Y3Pd3Ga8 in Immm, (112) surface by DFT (r2SCAN) -> workfunction 3.88 eV
VNi2Be in P6_3/mmc, (11-20) surface, without spin polarization by DFT-PBEsol -> workfunction 4.91 eV
TiNi5Te2 in I4/mmm, (001) surface, without spin polarization by DFT (r2SCAN) -> workfunction 4.20 eV
ScTi2Tc4 in R-3m, (0001) surface by DFT (r2SCAN) -> workfunction 3.49 eV